RhSbS (space group P213); HSE06; average volume per atom 18 A^3/atom
Cd₅Te₆Zn (space group P31m, #157), (101̄0) facet, film 13.6 angstroms in thickness; r²SCAN; CBM depth below vacuum 3.7 eV